Computed values

Calculations on a (100) slab of Li3 Se4 Ti1 Tl1 (space group Pnma) with r2SCAN+rVV10 yield a surface energy γ of 0.31 J m-2.
With DFT (r2SCAN), we obtain for Sc5Ru3 (space group P63/mcm) an atomic volume of 18.8 A^3/atom.
Calculations on a (100) slab of Au1 Cu4 Y1 (space group F-43m) with DFT (r2SCAN) yield a surface energy γ of 1.56 J m-2.
With hybrid DFT (HSE06), we obtain for In5 Na1 Se10 Tl4 (space group I4/mcm) a computed energy gap of 1.34 eV.
With r2SCAN+U, we obtain for Cd1 Fe15 Ge7 O32 Ti1 (space group Cm) an atomic volume of 10.9 A^3/atom.
With G0W0 with spin-orbit coupling, we obtain for Cd1 Mg1 Sb2 Sr3 Te2 (space group P2/m) a computed energy gap of 1.59 eV.
With r2SCAN+rVV10, we obtain for TlGa3(BO3)4 (space group P21/c) an energy separation to the next conduction band at the CBM of 0.99 eV, a smallest energy separation to the next band among states near the valence band maximum of 0.00 eV, a smallest principal effective mass of holes of 2.27 mₑ, a hole effective mass in the heaviest direction of 7.56 mₑ, a depth of the highest opposite-spin valence state below the valence band maximum of 0.00 eV and an energy separation to the next band at the valence band maximum of 0.04 eV.
With r2SCAN+D4, we obtain for dehydroxylated pyrophyllite (Al2Si4O11) a total magnetic moment per atom of 0.00 μB per atom.
Calculations on Au2 B1 Mg3 Pt3 (space group P-62m) with revTPSS yield a D_calc of 13.03 g/cm^3 and a density of states at the Fermi level of 0.24 per eV per atom.
With r2SCAN+rVV10, we obtain for O1 Ti3 (space group P-31c) a bulk modulus B_0 of 170 GPa.
Calculations on Al2 Ca2 S5 (space group C2/c) with hybrid DFT (HSE06) yield a computed energy gap of 4.44 eV.
Calculations on Nb2PdS6 (space group C2/m) with r2SCAN+rVV10 yield a sliding energy barrier of 5.44 meV Å⁻² and a sliding barrier ΔE_slide (larger value if there are two inequivalent gaps) of 5.44 meV Å⁻².
Calculations on a (311) slab of Al1 Fe2 Ti1 (space group Fm-3m) with DFT (r2SCAN) yield a work function of 3.70 eV.
With RPBE, we obtain for the (001) surface of Zr2Si3 (space group Pmma) (slab: large) a RPBE ΔE_ads(*H) of -0.16 eV, a ΔE_OH* (RPBE) of -0.69 eV and a relative adsorption energy E_ad(H) − E_ad(OH) at the RPBE level of 0.52 eV.
With r2SCAN+rVV10, we obtain for Ag2 Be1 Si1 Te4 (space group I-4) a computed energy gap of 1.25 eV.
With DFT (r2SCAN), we obtain for As1 Ge1 Ta5 W17 (space group I4mm) a formation energy of -0.07 eV per atom.
Calculations on Au1 Fe2 (space group I4/mmm) with DFT (r2SCAN) yield a max. atomic moment of 3.09 Bohr magnetons, a magnetization of 0.00 T, a magnitude of the spin polarisation P at the Fermi energy of 0.00 % and a ferromagnetic stabilization energy relative to the lowest competing magnetic order of -5 meV per magnetic atom.
With hybrid DFT (HSE06), we obtain for Al1 La2 O6 Sc1 (space group R-3) a computed E_g^dir of 6.05 eV and a computed E_gap with SO coupling of 6.02 eV.
With r2SCAN+rVV10, we obtain for NaCa3MgRu2Si2 (space group P4/nmm) a bulk modulus B_0 of 34 GPa.
With DFT-PBEsol, we obtain for Ac1 Rh1 Si3 (space group I4mm) a shear modulus G of 66 GPa and a modulus of elasticity of 167 GPa.
Calculations on Be7 Hg1 Te8 (space group Pm) with r2SCAN+rVV10 yield an atomic volume of 23.9 A^3/atom.
Calculations on a (1-10) slab of As16 Ga1 In13 Li1 Mg1 Mn1 (space group P1) with r2SCAN+rVV10 yield a surface energy γ of 0.71 J m-2.
With DFT-PBEsol, we obtain for CsCuSiS3 (space group C2/m) a formation energy of -0.80 eV per atom.
With DFT (r2SCAN), we obtain for Al2 Co3 Fe2 Ni1 (space group Pn-3m) an atomic volume of 11.6 A^3/atom.
With DFT (r2SCAN), we obtain for Ba1 Ca2 O6 (space group P-1) an atomic volume of 13.7 A^3/atom.
With DFT (r2SCAN), we obtain for Ca2 Cs1 Li1 O10 Re2 (space group P2_1) a formation energy of -2.29 eV per atom.
With rev-vdW-DF2, we obtain for Se1 Te1 W1 (space group C2/m) a total magnetic moment per atom of 0.00 μB per atom.
With r2SCAN+rVV10, we obtain for the (110) surface of CdBeS2 (space group Pna21) a surface energy γ of 0.63 J m-2.
With DFT (r2SCAN), we obtain for Hf6 Mn1 Ru5 (space group Immm) a bulk modulus B_0 of 202 GPa.
With DFT (r2SCAN), we obtain for O17 Si9 Te1 (space group P2_1) an atomic volume of 15.4 A^3/atom.
Calculations on a (010) slab of Be3 Hg1 Te6 Zn2 (space group Pmc2_1) with DFT (r2SCAN) yield a surface energy γ of 0.21 J m-2.
Calculations on Fe3 Mn1 N5 (space group P3m1) with DFT (r2SCAN) yield a shear modulus G of 33 GPa and a modulus of elasticity of 89 GPa.